With r2SCAN+D3(BJ), we obtain for orthorhombic Ca6Zn5Sn (100) [#71] (7.7 Å film) a work function Φ of 3.21 eV.

Calculations on hexagonal ZrRhGa (10-10) [#189] (18.7 Å film) with HSE12s yield a work function Φ of 4.02 eV.

With DFT-r2SCAN, we obtain for orthorhombic IrCo5Al6 (010) [#65] (12.1 Å film) a work function Φ of 4.94 eV.

With DFT-HSE06, we obtain for a film, in (110) orientation, of BaCd (about 9 Å thick, with Y for the outermost Ba) a work function Φ of 3.36 eV.

With v2-sregTM, we obtain for a film, in (101) orientation, of RhAuIn4 (about 7 Å thick ({111} on the underlying cubic axes)) a work function Φ of 4.14 eV.

Calculations on orthorhombic LaAu (001) [#62] (11.8 Å film) with DFT-PBEsol yield a work function Φ of 2.84 eV.

Calculations on cubic MgAg2Zn (110) [#225] (6.8 Å film) with r2SCAN+SOC yield a work function Φ of 4.25 eV.

Calculations on a two-dimensional crystal of orthorhombic CoTeBr [#59] (2 layers) with PBEsol+SOC yield a work function Φ of 5.64 eV.

Calculations on orthorhombic Ca2Pd3 (110) [#64] (9.4 Å film) with DFT-PBEsol yield a work function Φ of 3.64 eV.

Calculations on tetragonal SrNiGe3 (100) [#107] (8.7 Å film) with TM yield a work function Φ of 3.82 eV.

With DFT-r2SCAN, we obtain for the (11-20) surface of La2IrAg [R-3m] (6.3 Å film) a work function Φ of 2.98 eV.

Calculations on orthorhombic TaNbAu2 (010) [#35] (6.3 Å film) with optB88-vdW yield a work function Φ of 4.32 eV.